Simulation summary

With r²SCAN, we obtain for a neutral missing S atom (site 1 of 5) in a sheet of Sn₄GeS₅Se₅ (30-site supercell) (remark: doubtful) an electron work function of 5.5 eV.